PBEsol predicts that Rh2AgCu3 (P4/mmm) has a D(E) averaged from about 0.2 eV below to about 0.2 eV above E<sub>F</sub> of 1.177 states/eV per atom, a spin polarisation of the electronic states near the Fermi level of -16.12 %, an arithmetic mean of the Voigt and Reuss shear moduli of 53.76 GPa, an isotropic Young's modulus in the Voigt–Reuss–Hill (VRH) scheme of 147.1 GPa, an elastic stiffness coefficient c<sub>11</sub> of 255.8 GPa and an elastic stiffness coefficient c<sub>12</sub> of 134.2 GPa.